Within r2SCAN meta-GGA, Ba2 La1 Nb1 O6 [R3̄, #148] is found to have a calculated energy gap of 3.69 eV.
Within HSE06 hybrid DFT, Be1 Hg1 Mg2 S4 [R3m, #160] is found to have a calculated energy gap of 2.30 eV.
As1 La3 O6 [R3̄, #148] was studied in HSE06 hybrid DFT, where its calculated energy gap equals 3.71 eV.
Within DFT-LDA, Br4 K1 Na1 Tl2 [Cmmm, #65] is found to have a calculated energy gap of 1.76 eV.
TiMnRhGe [F-43m] (+0.8% biaxial strain in the (001) plane) was studied in HISS, where its calculated energy gap equals 1.17 eV.
ordered Cd₀.₅Zn₀.₅S [P4̄m2, #115] (at 1 GPa) was studied in PBE0, where its calculated energy gap equals 3.17 eV.
Within M08-SO, Ag2ZrCl6 [R-3] (+2% biaxial strain in the (0001) plane) is found to have a calculated energy gap of 6.98 eV.
F6 In1 Y1 [Fm3̄m, #225] was studied in HSE06 hybrid DFT, where its calculated energy gap equals 8.25 eV.
Within HSE06 hybrid DFT, La1 O6 Sc3 [R3, #146] is found to have a calculated energy gap of 6.06 eV.
In1 Pd3 [Pm3̄m, #221] (+2% uniaxial strain along [001]) was studied in DFT (PBEsol), where its calculated energy gap equals 0.00 eV.
Within HSE06 hybrid DFT, Hf1 Mg1 N2 [R3̄m, #166] (-1.5% uniaxial strain along [0001]) is found to have a calculated energy gap of 1.84 eV.
Within r2SCAN0, As1 Ga6 P2 Sb3 [P3m1, #156] is found to have a calculated energy gap of 0.85 eV.